DFT results

When the reaction OH* + N2H4 → NHNH2* + H2O (surface group's replacement) on anatase TiO$_{2}$(001) with a terminal hydroxyl coverage of 4.7 OH/nm² (1.28 nm² slab cell) is calculated with transition-state theory on rev-vdW-DF2//r²SCAN+rVV10 (remark: not checked against measurements; a barrierless path may exist; the products lie above the transition state), the log10 of the rate constant in s⁻¹ from the adsorbed state at 300 °C is 7.4 and the log10 of the rate constant in s⁻¹ from the adsorbed state at 400 °C is 8.2. When the etch step (*O)Si(OH)3 + H2O(g) → *OH + Si(OH)4(g) (H2O breaking the last Si-O back bond, with a neighbouring group of the surface as the proton's relay; once the site has reacted with 1 H2O) on amorphous SiO$_{2}$ with an OH coverage of 4.1 nm⁻² (one Si at the site coordinated before the step to O at 1.61, 1.62, 1.63 and 1.64 Å, 1.45 nm² simulation cell) is calculated with transition-state theory on r²SCAN+rVV10 (remark: this method missed its lab check on barriers; a higher saddle may lie on the way; one patch of a glass that a learned potential made; one site of one small amorphous model; the products lie above the transition state; the surface is metastable, as it has a lower form), the log10 of the rate constant (s⁻¹) from the adsorbed state at 25 °C is -9.6, the log10 of the rate constant (s⁻¹) from the adsorbed state at 250 °C is -0.4 and the log10 of the rate constant (s⁻¹) from the adsorbed state at 600 °C is 4.4. When the reaction H2Se(g) → SeH* + H* (dissociative adsorption) at neighbouring atoms of two dimers in one row (bare Ge and bare Ge) on clean Ge(001)-2x1 (2.56 nm² slab cell) is calculated with transition-state theory on HSE06-D3(BJ)//r²SCAN+rVV10 (remark: r2SCAN+rVV10 missed its lab check on barriers), the log10 of the rate constant in s⁻¹ from the adsorbed state at 300 °C is 11.4, the log10 of the rate constant in s⁻¹ from the adsorbed state at 400 °C is 11.5 and the log10 of the rate constant in s⁻¹ from the adsorbed state at 500 °C is 11.6. When the reaction SiH3CH3(g) → SiH3* + CH3* (dissociative adsorption) at the two atoms of the upper terrace's last dimer (bare Si and bare Si) on otherwise hydrogen-covered silicon (001)-(2×1) surface with SB steps in the rebonded configuration (4.73 nm² slab cell) is calculated with transition-state theory on rev-vdW-DF2//r²SCAN+rVV10 (remark: r2SCAN+rVV10 missed its lab check on barriers; a bare dimer is flat rather than buckled in some state), the log10 of the rate constant in s⁻¹ from the adsorbed state at 800 °C is 6.8. When the reaction N-Ga(NMe2)2* + NH3 → N-Ga(NH2)(NMe2)* + HNMe2 (co-reactant's ligand exchange; following N-H* + Ga(NMe2)3 → N-Ga(NMe2)2* + HNMe2; the grafted Ga is bonded to one NH and one NH2 of the surface) on (10$\bar{1}$0)-oriented GaN functionalized with a single NH$_{2}$ at every surface Ga site and a single H at every surface N site (periodic cell with a 0.99 nm² cross section) is calculated with transition-state theory on r²SCAN+rVV10 (remark: this method missed its lab check on barriers; a higher saddle may lie on the way; the products lie above the transition state), the log10 of the rate constant (s⁻¹) for reaction from the adsorbed state at 300 °C is 6.1 and the log10 of the rate constant (s⁻¹) for reaction from the adsorbed state at 400 °C is 7.0. When the reaction AsH2* → AsH* + H* (decomposition of an adsorbed fragment; the group's H moves to a surface P atom that is three or more bonds from its site) at two bonded surface atoms (In-AsH2 and P-H) on otherwise clean InP(110) surface (1.47 nm² slab cell) is calculated with transition-state theory on r²SCAN+rVV10 (remark: this method missed its lab check on barriers), the lg(k/s⁻¹) at 400 °C is 3.7, the lg(k/s⁻¹) at 550 °C is 5.2 and the lg(k/s⁻¹) at 700 °C is 6.3. When the reaction O-H* + Al(iBu)3 → O-Al(iBu)2* + isobutane (first ligand exchange) on hydroxylated α-Al$_{2}$O$_{3}$(0001) slab carrying 15.3 bridging OH groups per square nanometre (periodic cell with a 1.37 nm² cross section) is calculated with transition-state theory on HSE06-D3(BJ)//r²SCAN+rVV10 (remark: r2SCAN+rVV10 missed its lab check on barriers), the log10 of the rate constant (s⁻¹) for reaction from the adsorbed state at 100 °C is 2.8, the log10 of the rate constant (s⁻¹) for reaction from the adsorbed state at 200 °C is 5.0, the log10 of the rate constant (s⁻¹) for reaction from the adsorbed state at 300 °C is 6.4 and the log10 of the rate constant (s⁻¹) for reaction from the adsorbed state at 400 °C is 7.4. When the reaction CH3* + H* → CH4(g) (recombinative desorption) at two bonded surface atoms (Ga-CH3 and Sb-H) on otherwise clean GaSb(110) surface (1.58 nm² slab cell) is calculated with transition-state theory on HSE06-D3(BJ)//r²SCAN+rVV10 (remark: r2SCAN+rVV10 missed its lab check on barriers), the lg(k/s⁻¹) at 400 °C is 2.4, the lg(k/s⁻¹) at 550 °C is 4.3 and the lg(k/s⁻¹) at 700 °C is 5.6. When the etch step *OH + *OH → *O + H2O(g) (H2O forming from OH and a neighbouring OH; once the site has reacted with 2 HBr) on In$_{2}$O$_{3}$(111) (bixbyite, Ia-3, clean surface) (periodic slab with a lateral area of 1.78 nm²) is calculated with transition-state theory on HSE06-D3(BJ)//r²SCAN+rVV10 (remark: not checked against measurements; the initial surface may have a lower form; the products lie above the transition state), the common logarithm of the barrier-crossing rate coefficient in s⁻¹ at 25 °C is -11.5, the common logarithm of the barrier-crossing rate coefficient in s⁻¹ at 250 °C is -1.0 and the common logarithm of the barrier-crossing rate coefficient in s⁻¹ at 600 °C is 4.5. We ran transition-state theory on HSE06-D3(BJ)//r²SCAN+rVV10 on the reaction GaCl3(g) → GaCl2* + Cl* (dissociative adsorption; GaCl2 goes to the In atom and Cl to the N atom) at two top atoms that face each other across a trough (bare In and bare N) on clean InN(10$\bar{1}$0) surface (1.61 nm² slab cell) (remark: r2SCAN+rVV10 missed its lab check on barriers; a carrier lies partly on the slab's underside; its electronic state is in doubt) and found that its log10 of the rate constant in s⁻¹ from the adsorbed state at 400 °C is -7.0, its log10 of the rate constant in s⁻¹ from the adsorbed state at 550 °C is -3.3 and its log10 of the rate constant in s⁻¹ from the adsorbed state at 700 °C is -0.7. When the reaction TiCl4 → TiCl3* + Cl* (dissociative adsorption) on adsorbate-free TiN(100) (1.16 nm² slab cell) is calculated with transition-state theory on r²SCAN+rVV10 (remark: this method missed its lab check on barriers; a structure isn't fully relaxed), the log10 of the rate constant in s⁻¹ from the adsorbed state at 100 °C is -3.5, the log10 of the rate constant in s⁻¹ from the adsorbed state at 200 °C is 0.1, the log10 of the rate constant in s⁻¹ from the adsorbed state at 300 °C is 2.5 and the log10 of the rate constant in s⁻¹ from the adsorbed state at 400 °C is 4.1. We ran transition-state theory on rev-vdW-DF2//r²SCAN+rVV10 on the reaction O-H* + O-AlMe2* → (O)2AlMe* + CH4 (later ligand exchange; following O-H* + AlMe3 → O-AlMe2* + CH4; the grafted Al is bonded to one O and one OH of the surface) on hydroxylated hexagonal La2O3(0001), with 10.0 OH per nm² (1.20 nm² cell) (remark: r2SCAN+rVV10 missed its lab check on barriers; may be largely strain; other bonds change too) and found that its lg(k/s⁻¹) at 100 °C is -3.1, its lg(k/s⁻¹) at 200 °C is 0.1, its lg(k/s⁻¹) at 300 °C is 2.2 and its lg(k/s⁻¹) at 400 °C is 3.7. We ran transition-state theory on RPBE//r²SCAN+rVV10 on the reaction Ga (adatom) + As (top layer) → Ga (top layer) + As (adatom) (an adatom's exchange into the top layer) on adsorbate-free As-terminated Si(001) surface with 2×1 periodicity (2.36 nm² slab cell) (remark: not checked against measurements) and found that its lg(k/s⁻¹) at 400 °C is 1.4, its lg(k/s⁻¹) at 600 °C is 4.0, its lg(k/s⁻¹) at 800 °C is 5.6 and its lg(k/s⁻¹) at 1000 °C is 6.7. We ran transition-state theory on r²SCAN+rVV10 on the etch step *TaF3 + *F → TaF4(g) (the Ta is an adatom, and takes F from the terrace) on Ta(110) with 7.3 F per nm² on its terrace (1.23 nm² cell) (remark: not checked against measurements; the products lie above the transition state) and found that its log10(k/s⁻¹) from the start of the reaction path at 25 °C is 5.6, its log10(k/s⁻¹) from the start of the reaction path at 250 °C is 8.5 and its log10(k/s⁻¹) from the start of the reaction path at 600 °C is 10.0. When the reaction C2H5* + H* → C2H6(g) (recombinative desorption) at an adatom and the nearest rest atom (N-C2H5 and Al-H) on otherwise H-covered AlN(0001)-2×2 with N adatoms (1.00 nm² cell) is calculated with transition-state theory on HSE06-D3(BJ)//r²SCAN+rVV10 (remark: r2SCAN+rVV10 missed its lab check on barriers; a lower path may exist), the lg(k/s⁻¹) at 1100 °C is 0.8, the lg(k/s⁻¹) at 1350 °C is 3.2 and the lg(k/s⁻¹) at 1600 °C is 4.9. We ran transition-state theory on RPBE//r²SCAN+rVV10 on the etch step (*N)(*O)2Si(NH2) + HF(g) + H2O(g) → (*N)(*O)2SiF + H2O(g) + NH3(g) (HF replacing NH2, with H2O as the proton's relay) on a-Si$_{2}$N$_{2}$O with coverages of 1.7 nm⁻² for NH$_{2}$, 3.4 nm⁻² for OH and 3.4 nm⁻² for NH (attack on the 1.71 Å bond of the Si with pre-reaction bonds to O (1.63, 1.64 Å) and N (1.71, 1.72 Å), in a cell of 1.18 nm²) (remark: r2SCAN+rVV10 missed its lab check on barriers; its edge-sharing tetrahedra may be unusually reactive; one patch of a glass that a learned potential made; one site of one small amorphous model; the surface is metastable, as it has a lower form) and found that its log10 of the rate constant in s⁻¹ for reaction from the adsorbed state at 25 °C is -3.9, its log10 of the rate constant in s⁻¹ for reaction from the adsorbed state at 250 °C is 2.7 and its log10 of the rate constant in s⁻¹ for reaction from the adsorbed state at 600 °C is 6.1.